First-principles data

Crystal, System, Functional, Remark, Result
gaseous Fe(C5H4Br)2 (C5H4Br has SMILES Brc1ccc[cH-]1), "from the crystal with space group P21, 2 formula units per primitive cell", rev-vdW-DF2, -, dipole moment 2.63 D; lowest harmonic wavenumber 18 cm-1; mean Fe-C bond length 2.029 Å
"bare, unpassivated amorphous Al₂O₃", "surface Al atom (bonded to 5 O; 2.5 Å below the adsorbate-free surface's top heavy atom) beside intact adsorbed RuCp2, surface concentration Γ = 0.90 nm⁻²", PBEsol ΔSCF on r2SCAN+rVV10 geometries, "its lab check passed, but had no case like this; one small patch, and a learned potential made the glass; its calibration, in a metal, may not carry over; a bond of the surface opens", "core-level Al 2p3/2 binding energy (from the vacuum level of the adsorbate-free surface, calibrated to one measured line) 79.93 eV"
"surface Si₃H₈ splitting into SiH₃SiH₂ and SiH₃, all adsorbed, on Ni/Si-terminated NiSi(111) precovered with 8.6 CO per nm²", slab cell with a surface area of 1.16 nm², r2SCAN+rVV10//rev-vdW-DF2, "the same calculation in rev-vdW-DF2 missed its lab check on clean surfaces' barriers; the surface itself rearranges; the barrier may be too high, as the path starts above the reactants' lowest state; the layer rearranges into a higher form than its reference, and a lower one may exist", activation barrier from the adsorbed reactant 3.57 eV
the gas-phase protolysis MoOCl4 + CH3CH2OH → MoO(CH3CH2O)Cl3 + HCl, -, ωB97M-V//ωB97X-D3(BJ), this method missed its lab check on transition metals' reaction enthalpies, reaction enthalpy at 298 K -44.6 kJ/mol; Gibbs energy of reaction at 100 °C and 1 bar -37.1 kJ/mol; Gibbs energy of reaction at 200 °C and 1 bar -34.8 kJ/mol; Gibbs energy of reaction at 300 °C and 1 bar -32.5 kJ/mol; Gibbs energy of reaction at 400 °C and 1 bar -30.2 kJ/mol